When a Zn-for-Li substitution (next to 3 Bi) in Li<sub>2</sub>Ba<sub>2</sub>SbBi [P-6m2] (1 in 8) is calculated with r2SCAN, the lattice constant a is 4.940 Å, the lattice constant c is 9.285 Å, the mean distance from the doped site to its 3 nearest neighbours is 2.856 Å and the change in volume per atom is -0.482 %.

When BaIrF<sub>6</sub> [R-3m] is calculated with r2SCAN, the lattice constant a is 7.494 Å and the lattice constant c is 7.252 Å.

We ran PBEsol on a B-for-Zn substitution in Ba<sub>2</sub>CuZnO<sub>4</sub> [P4/mmm] (1 in 4) and found that its lattice constant a is 3.901 Å, its lattice constant c is 9.095 Å, its mean distance from the doped site to its 2 nearest neighbours is 1.269 Å and its change in volume per atom is 1.559 %.

We ran r2SCAN on Zn substituting for Nb in fergusonite YNbO4 [C2/c] (1 in 4) and found that its lattice constant a is 7.032 Å, its lattice constant b is 10.98 Å, its lattice constant c is 5.103 Å, its mean distance from the doped site to its 4 nearest neighbours is 1.961 Å and its change in volume per atom is 0.285 %.

When Pt substituting for Ni (next to 4 Cu and 8 Ni) in Co3Ni4Cu [P4mm] (6.25% Pt) is calculated with PBEsol, the lattice constant a is 2.468 Å, the lattice constant c is 14.04 Å, the mean distance from the doped site to its 12 nearest neighbours is 2.514 Å and the change in volume per atom is 1.747 %.

We ran PBEsol on a Cd-for-Sn substitution (site 2 of 2) in FeSn<sub>2</sub> [Fmmm] (1 in 24) and found that its lattice constant a is 5.226 Å, its lattice constant b is 9.140 Å, its lattice constant c is 9.106 Å, its mean distance from the doped site to its 15 nearest neighbours is 3.135 Å and its change in volume per atom is -0.086 %.

When a Bi-for-S substitution in a sheet of TiS<sub>2</sub> (1 in 24) is calculated with r2SCAN, the lattice constant a is 3.414 Å, the height between the outermost atoms is 3.642 Å and the change in area per atom is -0.559 %.

When Bi substituting for Si in Mn3Si [Fm-3m] (25% Bi) is calculated with r2SCAN (remark: doubtful: the cells may be in different spin or electronic states, so their differences needn't come from the stated change), the lattice constant a is 5.927 Å, the mean distance from the doped site to its 8 nearest neighbours is 2.680 Å and the change in volume per atom is 20.48 %.

We ran PBEsol on a (10-10)-oriented slab of Ca<sub>2</sub>MgRh<sub>3</sub> (about 10 Å thick (on the ordered crystal's own axes)) and found that its lattice constant a is 5.468 Å, its lattice constant b is 8.412 Å, its mean distance to the nearest neighbour is 2.714 Å and its height between the outermost atoms is 8.040 Å.

When MgPb<sub>2</sub>SSe<sub>2</sub> [Imm2] is calculated with r2SCAN, the lattice constant a is 4.091 Å, the lattice constant b is 5.957 Å and the lattice constant c is 12.61 Å.

When AgCu<sub>4</sub>AuSn<sub>2</sub> [Amm2] is calculated with r2SCAN, the lattice constant a is 4.403 Å, the lattice constant b is 5.910 Å and the lattice constant c is 9.663 Å.

We ran PBEsol on a (001)-oriented slab of Zr<sub>3</sub>NbBi (about 11 Å thick (on the ordered crystal's own axes)) and found that its lattice constant a is 3.640 Å, its lattice constant b is 10.98 Å, its mean distance to the nearest neighbour is 2.952 Å and its height between the outermost atoms is 9.223 Å.

We ran r2SCAN on a Hf-for-Nb substitution in Nb<sub>2</sub>Co<sub>2</sub>GaSb [I-42d] (1 in 8) and found that its lattice constant a is 5.837 Å, its lattice constant c is 11.63 Å, its mean distance from the doped site to its 10 nearest neighbours is 2.786 Å and its change in volume per atom is 0.940 %.

When a Hf-for-Ta substitution in TaMnIr<sub>2</sub> [P4/mmm] (1 in 8) is calculated with PBEsol, the lattice constant a is 3.887 Å, the lattice constant c is 3.761 Å, the mean distance from the doped site to its 12 nearest neighbours is 2.753 Å and the change in volume per atom is 0.655 %.

We ran r2SCAN on Fe substituting for Ni in NiBi [Cmcm] (1 in 12) and found that its lattice constant a is 3.740 Å, its lattice constant b is 10.07 Å, its lattice constant c is 4.013 Å, its mean distance from the doped site to its 9 nearest neighbours is 2.791 Å and its change in volume per atom is 1.156 %.

We ran r2SCAN on TaRu<sub>3</sub> [Pm-3m] and found that its lattice constant a is 3.871 Å, its density is 13.86 g/cm³, its mean distance to the nearest neighbour is 2.738 Å and its mean distance from Ta to its 12 nearest neighbours is 2.738 Å.

When a S-for-P substitution in B<sub>2</sub>PAs [Cm] (under +1.2% of biaxial strain in the (10-10) plane ({211} on the underlying cubic axes), 1 in 9) is calculated with PBEsol, the lattice constant a is 5.663 Å, the lattice constant b is 3.327 Å, the lattice constant c is 5.752 Å, the mean distance from the doped site to its 4 nearest neighbours is 2.029 Å and the change in volume per atom is -0.211 %.

When an Au-for-Mn substitution in KMnCO<sub>3</sub>F [P-6c2] (1 in 6) is calculated with HSE06 (remark: not the ground state), the lattice constant a is 5.154 Å, the lattice constant c is 8.714 Å, the mean distance from the doped site to its 5 nearest neighbours is 2.391 Å and the change in volume per atom is 2.448 %.

We ran HSE06 on Cd<sub>4</sub>MgS<sub>3</sub>Te<sub>2</sub> [Cm] and found that its lattice constant a is 14.37 Å, its lattice constant b is 4.335 Å, its lattice constant c is 10.61 Å, its density is 4.777 g/cm³, its mean distance to the nearest neighbour is 2.576 Å and its β of the conventional cell is 119.8 °.

When HfNbNiSi<sub>2</sub> [C2/m] is calculated with r2SCAN, the lattice constant a is 9.493 Å, the lattice constant b is 3.820 Å and the lattice constant c is 9.280 Å.

We ran r2SCAN on a Cd-for-Zn substitution (next to 8 Sc and 6 Zn) in Sc<sub>5</sub>FeZn<sub>4</sub> [P4/mmm] (1 in 16) and found that its lattice constant a is 3.265 Å, its lattice constant c is 16.79 Å, its mean distance from the doped site to its 14 nearest neighbours is 3.112 Å and its change in volume per atom is 0.917 %.

We ran PBEsol on a Mn-for-Ni substitution (site 2 of 2) in CoPt<sub>4</sub>Ni<sub>2</sub>Cu [P4mm] (25% Mn) and found that its lattice constant a is 2.694 Å, its lattice constant c is 14.42 Å, its mean distance from the doped site to its 12 nearest neighbours is 2.645 Å and its change in volume per atom is 0.752 %.

We ran PBEsol on a Mo-for-Mn substitution (next to 4 Co and 4 Mn) in inverse Heusler Mn<sub>2</sub>CoGa (1 in 16) (remark: doubtful) and found that its lattice constant a is 5.681 Å, its mean distance from the doped site to its 8 nearest neighbours is 2.488 Å and its change in volume per atom is 0.949 %.

When Sc2In2GaN5 [C2/m] is calculated with r2SCAN, the lattice constant a is 10.63 Å, the lattice constant b is 3.200 Å, the lattice constant c is 7.790 Å, the density is 6.621 g/cm³, the mean distance to the nearest neighbour is 2.207 Å and the β of the conventional cell is 119.6 °.

When a Ga-for-Si substitution (next to 1 Mo, 5 Si, 2 V and 2 W) in V<sub>2</sub>WMoSi<sub>8</sub> [P2/m] (1 in 16) is calculated with r2SCAN, the lattice constant a is 6.331 Å, the lattice constant b is 3.171 Å, the lattice constant c is 8.454 Å, the mean distance from the doped site to its 10 nearest neighbours is 2.631 Å and the change in volume per atom is 0.929 %.

We ran PBEsol on YLuGe<sub>2</sub>O<sub>7</sub> [C2] and found that its lattice constant a is 6.908 Å, its lattice constant b is 9.039 Å and its lattice constant c is 4.944 Å.

When an In-for-Pd substitution in PdAu<sub>2</sub>Zn<sub>5</sub> [C2/m] (1 in 4) is calculated with r2SCAN, the lattice constant a is 6.101 Å, the lattice constant b is 5.906 Å, the lattice constant c is 7.400 Å, the mean distance from the doped site to its 14 nearest neighbours is 2.952 Å and the change in volume per atom is 2.489 %.

When Cd<sub>3</sub>ZnSn<sub>2</sub>O<sub>8</sub> [Imm2] is calculated with r2SCAN, the lattice constant a is 6.311 Å, the lattice constant b is 6.428 Å and the lattice constant c is 9.262 Å.

When a Sn-for-Al substitution (next to 4 As) in Ga<sub>5</sub>Al<sub>2</sub>P<sub>3</sub>As<sub>4</sub> [P1] (1 in 4) is calculated with r2SCAN, the lattice constant a is 3.995 Å, the lattice constant b is 6.853 Å, the lattice constant c is 11.93 Å, the mean distance from the doped site to its 4 nearest neighbours is 2.635 Å and the change in volume per atom is 2.397 %.

When Ti<sub>2</sub>VCN<sub>2</sub> [I4/mmm] is calculated with r2SCAN, the lattice constant a is 2.960 Å and the lattice constant c is 12.79 Å.

When SbVO<sub>4</sub> [P2<sub>1</sub>/c] is calculated with PBEsol (remark: not the ground state), the lattice constant a is 5.540 Å, the lattice constant b is 4.623 Å, the lattice constant c is 5.580 Å, the density is 5.942 g/cm³, the mean distance to the nearest neighbour is 1.987 Å and the β of the conventional cell is 112.2 °. Experiment gives SbVO4 (P42/mnm) a density of 5.98 g/cm³.

We ran r2SCAN on Ba<sub>4</sub>GeTeI<sub>2</sub> [P2/m] and found that its lattice constant a is 8.686 Å, its lattice constant b is 4.979 Å, its lattice constant c is 8.784 Å, its density is 4.641 g/cm³, its mean distance to the nearest neighbour is 3.404 Å and its β of the conventional cell is 109.1 °.